First-principles data

r²SCAN+U predicts that NiAl₂GeO₆ in R3, rhombohedral has an average nickel spin moment with its induced spin polarisation included of 2 μB. DFT (r2SCAN) gives Ti₅VZn₄ in P4/mmm, tetragonal (remark: With all its spins parallel, the crystal lies 65 meV per spin above this order in r2SCAN, which is far less than in the model. So its spins don't follow the model, and none of these values can be relied on) an average vanadium spin moment with its induced spin polarisation included of 2.38 μB. DFT (r2SCAN) predicts that Sr₂ZnReO₆ in I4/m, tetragonal has an average rhenium spin moment with its induced spin polarisation included of 0.99 μB. r²SCAN+rVV10 predicts that Tb₇MnBr₁₂ in R3̄, rhombohedral has an average manganese spin moment with its induced spin polarisation included of 2 μB. r²SCAN+rVV10 gives Cs₂Co₂PdSe₄ in Fmmm, orthorhombic an average cobalt spin moment with its induced spin polarisation included of 1 μB. DFT (r2SCAN) gives Ca2MnN3 in Cmce an average manganese spin moment with its induced spin polarisation included of 1.72 μB. DFT (r2SCAN) predicts that Ni₆AuZnN₂ in Fm3̄m, cubic has an average nickel spin moment with its induced spin polarisation included of 0.06 μB. DFT (r2SCAN) gives MgGaTiO4 in P4122 an average titanium spin moment with its induced spin polarisation included of 0.86 μB. DFT (r2SCAN) predicts that YCr₂MoO₆ in R3, rhombohedral has an average molybdenum spin moment with its induced spin polarisation included of 2.73 μB. DFT (r2SCAN) gives LiV3Cl8 in R-3m an average vanadium spin moment with its induced spin polarisation included of 2.67 μB. DFT (r2SCAN) predicts that La₂FeRuSi₂ in P4̄m2, tetragonal has an average iron spin moment with its induced spin polarisation included of 0.80 μB. DFT (r2SCAN) gives ZnPtIrO₆ in P3̄1c, trigonal an average iridium spin moment with its induced spin polarisation included of 2.79 μB. DFT (r2SCAN) predicts that Ba₂Mn₂S₅ in C2/m, monoclinic has an average manganese spin moment with its induced spin polarisation included of 3.89 μB. DFT (r2SCAN) predicts that Sr₃Fe₂O₅Cl₂ in I4/mmm, tetragonal has an average iron spin moment with its induced spin polarisation included of 4.61 μB. r²SCAN+U gives CsMnCl₃·2H₂O in Pcca, orthorhombic an average manganese spin moment with its induced spin polarisation included of 5 μB. r²SCAN+rVV10 gives Fr₂FeTe₂ in Ibam, orthorhombic an average iron spin moment with its induced spin polarisation included of 4 μB. r²SCAN+U predicts that EuY₂Se₄ in Pnma, orthorhombic has an average europium spin moment with its induced spin polarisation included of 6.98 μB. r²SCAN+U gives EuHgSnS₄ in Ama2, orthorhombic an average europium spin moment with its induced spin polarisation included of 6.98 μB. DFT (r2SCAN) gives Pd3Pt in I4/mmm an average platinum spin moment with its induced spin polarisation included of 0.53 μB. DFT (r2SCAN) predicts that Ba2AgUO6 in C2/m has an average silver spin moment with its induced spin polarisation included of 1 μB. r²SCAN+rVV10 predicts that LiPdH2F8 in P-1 has an average palladium spin moment with its induced spin polarisation included of 1 μB. DFT (r2SCAN) gives Ti₂Nb₃Cu₂ in C2/m, monoclinic an average titanium spin moment with its induced spin polarisation included of 0.89 μB. DFT (r2SCAN) gives Bi6IrO12 in R-3 an average iridium spin moment with its induced spin polarisation included of 2.64 μB. r²SCAN+U gives SrWF6 in P-1 an average tungsten spin moment with its induced spin polarisation included of 2 μB. r²SCAN+U predicts that Ca₂MnZrO₆ in P2₁/c, monoclinic has an average manganese spin moment with its induced spin polarisation included of 3 μB. r²SCAN+U gives RbCrF₆ in R3̄, rhombohedral an average chromium spin moment with its induced spin polarisation included of 1 μB. DFT (r2SCAN) predicts that LiNiPt₂ in Cmmm, orthorhombic has an average nickel spin moment with its induced spin polarisation included of 1.04 μB. r²SCAN+U gives ZnMnSnO4 in Imma an average manganese spin moment with its induced spin polarisation included of 5 μB. r²SCAN+U+rVV10 predicts that CsCdVBr₆ in C2, monoclinic has an average vanadium spin moment with its induced spin polarisation included of 2 μB. DFT (r2SCAN) predicts that Li₄Fe₂O₅ in Cmmm, orthorhombic has an average iron spin moment with its induced spin polarisation included of 4.7 μB. r²SCAN+U predicts that CuV2Te2O10 in P-1 has an average copper spin moment with its induced spin polarisation included of 1 μB. DFT (r2SCAN) gives Rb₃TlRu₂O₈ in P3̄m1, trigonal an average ruthenium spin moment with its induced spin polarisation included of 2 μB.